DFT results

- cubic Ca3 N1 Sb1 (space group Pm-3m, cubic), temperature: 600, bands: hse06, carriers: holes, doping: 19: strained cells' stresses (r2SCAN) longitudinal elastic modulus (AMSET input) 135 GPa
- tetragonal Al1 Cd1 In1 Te4 (space group I-4, tetragonal): strained cells' stresses (r2SCAN+rVV10) longitudinal elastic modulus (AMSET input) 54 GPa
- tetragonal S1 Te1 Zn2 (space group I-42d, tetragonal), temperature: 600, bands: hse06, carriers: holes, doping: 19: strained cells' stresses (r2SCAN) longitudinal elastic modulus (AMSET input) 102 GPa
- monoclinic Cu2 Se3 Si1 Te1 Zn1 (space group Cm, monoclinic): strained cells' stresses (r2SCAN+rVV10) longitudinal elastic modulus (AMSET input) 110 GPa
- chalcopyrite BeSnAs2 (space group I-42d), temperature: 900, bands: hse06, carriers: holes, doping: 19: strained cells' stresses (r2SCAN) longitudinal elastic modulus (AMSET input) 130 GPa
- CsPN2 (space group Cmce), temperature: 600, bands: hse06, carriers: holes, doping: 19: strained cells' stresses (r2SCAN) longitudinal elastic modulus (AMSET input) 56 GPa
- tetragonal Ag2 Ge1 Te4 Zn1 (space group I-4, tetragonal): strained cells' stresses (r2SCAN+rVV10) longitudinal elastic modulus (AMSET input) 71 GPa
- Ba2InO3Cl (space group P4/nmm), temperature: 600, bands: hse06, carriers: holes, doping: 19: strained cells' stresses (r2SCAN) longitudinal elastic modulus (AMSET input) 120 GPa